Computed values

With r2SCAN+SOC, we obtain for As substituting for N in Hf2ZrAgN (space group P2/m) (1 in 6) (remark: doubtful: it includes the strain energy of another functional's geometry) a substitution energy of 5.28 eV.